DFT results

Task: estimate the r2SCAN result for BaPtH4 in Immm, No. 71.
Answer: vibrational free energy at 50 K 144 meV per atom, vibrational free energy at 100 K 141 meV per atom, vibrational free energy at 200 K 128 meV per atom, vibrational free energy at 298 K 111 meV per atom, vibrational free energy at 600 K 32 meV per atom and vibrational free energy at 1000 K -116 meV per atom

Task: estimate the r²SCAN+U+rVV10 result for O1-NiO$_{2}$.
Answer: energy above the convex hull 156 meV per atom and calculated density 5.21 g/cm³

Task: estimate the r²SCAN+U and HSE06 result for cubic Mn(NO$_{3}$)$_{2}$ in Pa-3, cubic.
Answer: wavenumber of the highest-lying longitudinal polar phonon 1476 cm-1

Task: estimate the r2SCAN result for alpha-Al2O3 in R-3c.
Answer: average second-order on-site IFC of Al atoms 346 N/m and average second-order on-site IFC of O atoms 304 N/m

Q: What does r2SCAN give for Sr3CaSn4O12 in Pm?
A: The Raman shift of the strongest line is 292 cm-1, the percentage of the total Raman spectral area in the strongest line is 26, the Raman scattering efficiency of the most intense mode is 38 ×10⁻⁹ per cm per sr, the sum of the scattering efficiencies of all Raman lines is 150 ×10⁻⁹ per cm per sr and the average high-frequency dielectric constant ε$_{∞}$ is 3.98.

Task: estimate the HSE06+SOC result for electrons in Ba2SeO5 in I4mm.
Answer: 900 K Seebeck coefficient when doped to 1e+18 carriers per cubic centimeter -582 μV K⁻¹, 900 K Seebeck coefficient when doped to 1e+19 carriers per cubic centimeter -385 μV K⁻¹, 900 K Seebeck coefficient when doped to 1e+20 carriers per cubic centimeter -198 μV K⁻¹ and 900 K Seebeck coefficient when doped to 1e+21 carriers per cubic centimeter -65 μV K⁻¹

Task: estimate the r2SCAN result for monoclinic MnCr$_{2}$Se$_{4}$ in C2/m, monoclinic (600 K).
Answer: 50% thermal conductivity accumulation frequency 62 cm-1 and 90% thermal conductivity accumulation frequency 129 cm-1

Q: What does r²SCAN+rVV10 give for trigonal WMoSe$_{3}$S in P3m1, trigonal (600 K)?
A: The κ-weighted median phonon group velocity for transport along the most conductive direction is 2.4 km/s and the median lifetime of phonons carrying heat along the best-conducting direction is 25 ps.

Q: What does r²SCAN+SOC give for electron carriers in orthorhombic Sr$_{2}$Nb$_{2}$O$_{7}$ in Cmcm, orthorhombic?
A: The 600 K Seebeck coefficient when doped to 1e+18 carriers per cubic centimeter is -573 μV K⁻¹, the 600 K Seebeck coefficient when doped to 1e+19 carriers per cubic centimeter is -376 μV K⁻¹, the 600 K Seebeck coefficient when doped to 1e+20 carriers per cubic centimeter is -190 μV K⁻¹ and the 600 K Seebeck coefficient when doped to 1e+21 carriers per cubic centimeter is -80 μV K⁻¹.

Q: What does r²SCAN+SOC give for electrons in SrSnTe2 in P4/mmm (remark: The undoped crystal's own electrons and holes change the coefficient by 10 μV/K or more up to 10¹⁸ per cm³ at 600 K and up to 10¹⁹ at 900 K, and the second set's often at heavier doping and lower temperature too. Those values hang on the gap, and on giving electrons and holes the same relaxation time. r2SCAN usually makes a gap too narrow. HSE06 gives these bands a gap of 0.50 eV)?
A: The 900 K Seebeck coefficient when doped to 1e+18 carriers per cubic centimeter is -49 μV K⁻¹, the 900 K Seebeck coefficient when doped to 1e+19 carriers per cubic centimeter is -313 μV K⁻¹, the 900 K Seebeck coefficient when doped to 1e+20 carriers per cubic centimeter is -219 μV K⁻¹ and the 900 K Seebeck coefficient when doped to 1e+21 carriers per cubic centimeter is -123 μV K⁻¹.

Q: What does PBEsol+SOC give for trigonal HfRh$_{3}$Zn$_{2}$ in P-3m1, trigonal?
A: The electron–phonon mass-enhancement parameter λ is 0.13, the relative contribution of the three lowest phonon branches to λ is 30 %, the superconducting critical temperature T$_{c}$ is 0.00 K, the superconducting Tc from anisotropic theory is 0.00 K, the electronic specific heat coefficient γ including electron-phonon enhancement is 4.9 mJ/(K² mol of formula units) and the density of states at the Fermi level for both spins is 0.30 per eV per atom.

Task: estimate the HSE06 result for electron carriers in orthorhombic CaTi$_{5}$O$_{11}$ in Pnma, orthorhombic.
Answer: 900 K Seebeck coefficient when doped to 1e+18 carriers per cubic centimeter -785 μV K⁻¹, 900 K Seebeck coefficient when doped to 1e+19 carriers per cubic centimeter -587 μV K⁻¹, 900 K Seebeck coefficient when doped to 1e+20 carriers per cubic centimeter -389 μV K⁻¹ and 900 K Seebeck coefficient when doped to 1e+21 carriers per cubic centimeter -193 μV K⁻¹

Q: What does r2SCAN give for Zn2(AsO4)(OH) in P-1?
A: The 1D u$_{rms}$(Zn) at 0 K is 0.045 Å, the 1D u$_{rms}$(H) at 0 K is 0.133 Å, the 1D u$_{rms}$(As) at 0 K is 0.036 Å and the 1D u$_{rms}$(O) at 0 K is 0.059 Å.

Task: estimate the r2SCAN result for monoclinic In$_{7}$GaO$_{12}$ in C2/c, monoclinic.
Answer: u$_{rms}$(In) along a at 298 K 0.064 Å, r.m.s. amplitude of vibration of indium parallel to the b axis at 298 K 0.064 Å, r.m.s. amplitude of thermal vibration of In along the c-axis at T = 298 K 0.064 Å, u$_{rms}$(Ga) along a at 298 K 0.063 Å, r.m.s. amplitude of vibration of gallium parallel to the b axis at 298 K 0.066 Å and r.m.s. amplitude of thermal vibration of Ga along the c-axis at T = 298 K 0.065 Å

Q: What does r2SCAN give for orthorhombic MgZn$_{2}$O$_{3}$ in Imm2, orthorhombic (300 K)?
A: The phonon thermal conductivity in the a direction inside one 100 nm grain is 21 W/mK, the lattice thermal conductivity along the b axis within a single 100 nm grain is 13 W/mK and the lattice contribution to the thermal conductivity along c within one grain of size 100 nm is 14 W/mK.

Q: What does r²SCAN and r²SCAN+rVV10 give for triclinic MgGaAlTeSe$_{3}$ in P1, triclinic (remark: signs depend on the cell's orientation)?
A: The Pockels coefficient r$_{41}$ is 3.28 pm/V, the Pockels coefficient r$_{52}$ is 3.20 pm/V, the Pockels coefficient r$_{63}$ is 2.76 pm/V, the Pockels coefficient r$_{11}$ is 1.14 pm/V, the Pockels coefficient r$_{53}$ is 1.06 pm/V and the Pockels coefficient r$_{23}$ is 0.81 pm/V.

Q: What does r2SCAN give for cubic CaCr$_{2}$Al$_{20}$ in Fd-3m, cubic?
A: The Ca-projected ⟨ω$_{ph}$⟩ is 192 cm-1, the Cr-projected ⟨ω$_{ph}$⟩ is 232 cm-1 and the Al-projected ⟨ω$_{ph}$⟩ is 240 cm-1.

Q: What does HSE06+SOC give for electron carriers in tetragonal Na$_{2}$PtH$_{4}$ in I4/mmm, tetragonal?
A: The 900 K Seebeck coefficient when doped to 1e+18 carriers per cubic centimeter is -559 μV K⁻¹, the 900 K Seebeck coefficient when doped to 1e+19 carriers per cubic centimeter is -362 μV K⁻¹ and the 900 K Seebeck coefficient when doped to 1e+20 carriers per cubic centimeter is -176 μV K⁻¹.

Q: What does r2SCAN give for apatite-type Ba$_{2}$La$_{3}$Si$_{3}$O$_{12}$F?
A: The average second-order on-site IFC of Ba atoms is 119 N/m, the average second-order on-site IFC of La atoms is 184 N/m, the average second-order on-site IFC of Si atoms is 726 N/m, the average second-order on-site IFC of O atoms is 250 N/m and the average second-order on-site IFC of F atoms is 61 N/m.

Q: What does r²SCAN+SOC give for electron carriers in monoclinic BaF$_{4}$ in P2$_{1}$/m, monoclinic?
A: The 900 K Seebeck coefficient when doped to 1e+18 carriers per cubic centimeter is -882 μV K⁻¹, the 900 K Seebeck coefficient when doped to 1e+19 carriers per cubic centimeter is -684 μV K⁻¹, the 900 K Seebeck coefficient when doped to 1e+20 carriers per cubic centimeter is -485 μV K⁻¹ and the 900 K Seebeck coefficient when doped to 1e+21 carriers per cubic centimeter is -284 μV K⁻¹.

Task: estimate the r²SCAN+U and HSE06 result for hexagonal BaFe$_{2}$O$_{4}$ in P6$_{3}$22, hexagonal (remark: has imaginary modes).
Answer: high-frequency dielectric constant 3.87, refractive index 1.97, n$_{max}$ − n$_{min}$ 0.036, normal-incidence reflectivity from ε$_{∞}$ 0.106, electronic polarizability 13.3 Å³ per formula unit and wavenumber of the highest-lying longitudinal polar phonon 852 cm-1

Q: What does r2SCAN give for hexagonal TbRhSn in P-62m, hexagonal?
A: The T$_{c}$ (μ* = 0.10, no 4f moments) is 2.1 K and the T$_{c}$ (μ* = 0.16, no 4f moments) is 0.99 K.

Task: estimate the r2SCAN result for trigonal SrCuTeO$_{6}$ in P312, trigonal.
Answer: average second-order on-site IFC of Sr atoms 93 N/m, average second-order on-site IFC of Cu atoms 413 N/m, average second-order on-site IFC of Te atoms 655 N/m and average second-order on-site IFC of O atoms 215 N/m

Task: estimate the HSE06+SOC result for holes in monoclinic ZrMo$_{2}$O$_{8}$ in C2/c, monoclinic.
Answer: 900 K Seebeck coefficient when doped to 1e+18 carriers per cubic centimeter 839 μV K⁻¹, 900 K Seebeck coefficient when doped to 1e+19 carriers per cubic centimeter 640 μV K⁻¹, 900 K Seebeck coefficient when doped to 1e+20 carriers per cubic centimeter 442 μV K⁻¹ and 900 K Seebeck coefficient when doped to 1e+21 carriers per cubic centimeter 246 μV K⁻¹

Task: estimate the HSE06+SOC result for electrons in TiS2 in P63mc.
Answer: peak thermoelectric power factor per relaxation time at 300 K 47 ×10¹⁰ W/(m K² s), peak thermoelectric power factor per relaxation time at 600 K 89 ×10¹⁰ W/(m K² s) and peak thermoelectric power factor per relaxation time at 900 K 130 ×10¹⁰ W/(m K² s)

Q: What does HSE06 give for YCuW2O8 in P2/c, No. 13?
A: The high-frequency dielectric constant is 4.95, the refractive index is 2.23, the n$_{max}$ − n$_{min}$ is 0.279, the normal-incidence reflectivity from ε$_{∞}$ is 0.144 and the electronic polarizability is 19.9 Å³ per formula unit.

Q: What does r2SCAN give for monoclinic GaSnIrS$_{2}$ in Cm, monoclinic?
A: The highest thickness-shear piezoelectric coupling K² is 1.5 %, the largest thin-film piezoelectric coefficient e$_{31}$,f is 0.50 C/m² and the maximum energy harvesting figure of merit is 1.7 GPa.

Q: What does r²SCAN+SOC give for monoclinic Y$_{4}$C$_{7}$ in P2$_{1}$/c, monoclinic (remark: The undoped crystal's own electrons and holes change the coefficient by 10 μV/K or more up to 10¹⁹ per cm³ at 300 K, up to 10²⁰ at 600 K and up to 10²⁰ at 900 K, and the second set's often at heavier doping and lower temperature too. Those values, of which some even have their sign reversed, hang on the gap, and on giving electrons and holes the same relaxation time. r2SCAN usually makes a gap too narrow. HSE06 gives these bands a gap of 0.33 eV)?
A: The undoped Seebeck coefficient at 300 K is -57 μV K⁻¹, the undoped Seebeck coefficient at 600 K is -44 μV K⁻¹ and the undoped Seebeck coefficient at 900 K is -46 μV K⁻¹.

Task: estimate the r2SCAN result for marcasite-type RuSb$_{2}$ in Pnnm, orthorhombic.
Answer: u$_{rms}$(Ru) along a at 298 K 0.057 Å, r.m.s. amplitude of vibration of ruthenium parallel to the b axis at 298 K 0.057 Å, r.m.s. amplitude of thermal vibration of Ru along the c-axis at T = 298 K 0.059 Å, u$_{rms}$(Sb) along a at 298 K 0.063 Å, r.m.s. amplitude of vibration of antimony parallel to the b axis at 298 K 0.066 Å and r.m.s. amplitude of thermal vibration of Sb along the c-axis at T = 298 K 0.067 Å

Q: What does HSE06+SOC give for holes in cubic In$_{7}$AlP$_{8}$ in F-43m, cubic?
A: The 900 K Seebeck coefficient when doped to 1e+18 carriers per cubic centimeter is 688 μV K⁻¹, the 900 K Seebeck coefficient when doped to 1e+19 carriers per cubic centimeter is 490 μV K⁻¹, the 900 K Seebeck coefficient when doped to 1e+20 carriers per cubic centimeter is 296 μV K⁻¹ and the 900 K Seebeck coefficient when doped to 1e+21 carriers per cubic centimeter is 119 μV K⁻¹.

Task: estimate the r2SCAN result for Zn2Al2S5 in P21 (remark: signs depend on the cell's orientation).
Answer: bare electronic contribution to r$_{22}$ 1.29 pm/V, bare electronic contribution to r$_{32}$ -0.70 pm/V, bare electronic contribution to r$_{12}$ -0.65 pm/V, bare electronic contribution to r$_{43}$ -0.69 pm/V, bare electronic contribution to r$_{61}$ -0.64 pm/V and bare electronic contribution to r$_{41}$ -0.02 pm/V

Task: estimate the HSE06+SOC result for electron carriers in rhombohedral Ag$_{3}$WO$_{3}$F$_{3}$ in R3, rhombohedral.
Answer: 900 K Seebeck coefficient when doped to 1e+18 carriers per cubic centimeter -595 μV K⁻¹, 900 K Seebeck coefficient when doped to 1e+19 carriers per cubic centimeter -398 μV K⁻¹, 900 K Seebeck coefficient when doped to 1e+20 carriers per cubic centimeter -209 μV K⁻¹ and 900 K Seebeck coefficient when doped to 1e+21 carriers per cubic centimeter -71 μV K⁻¹